Simulation summary

Task: estimate the r2SCAN+SOC result for V5Si (space group Cmmm, orthorhombic).
Answer: calculated electronic band gap 0.0 eV

Task: estimate the r2SCAN meta-GGA result for AcRbSeTe (space group R3m, rhombohedral).
Answer: hole conductivity effective mass (directional harmonic mean) 0.618 m0

Task: estimate the DFT (PBEsol) result for PdZnSc2 (space group Fm-3m, cubic).
Answer: softest optical mode frequency at q = 0 (negative if unstable) 77.03 cm^-1, dimensionless electron–phonon coupling λel-ph 0.418 and electron MFP at 300 K 4.760 nm

Q: What does r2SCAN meta-GGA give for Ni5Nb (space group Cmmm, orthorhombic)?
A: The volume per atom is 12 Å^3/atom.

Q: What does DFT-LDA give for Pd2Si (palladium silicide) (space group P4/nmm, tetragonal)?
A: The DOS within ~0.4 eV of EF is 0.183 states/eV per atom.

Task: estimate the r2SCAN meta-GGA result for YRhIn2 (space group Cmcm) (+1.6% biaxial strain in the (100) plane, other dimensions held) (remark: without LO-TO splitting).
Answer: highest optical phonon frequency at Γ 169 cm^-1

Q: What does r2SCAN+rVV10 give for IrMnMoSi (space group Imm2, orthorhombic) (remark: doubtful)?
A: The DOS within ~0.4 eV of EF is 0.307 states/eV per atom, the spin polarization P close to the Fermi level is 51.34 % and the largest local spin magnetic moment μ_spin is 3.060 Bohr magnetons.

Task: estimate the DFT (PBEsol) result for Rb2TeO4 (rubidium tellurate) (space group I4/mmm, tetragonal) (remark: doubtful: two programs disagree under PBEsol).
Answer: calculated electronic band gap 1.1 eV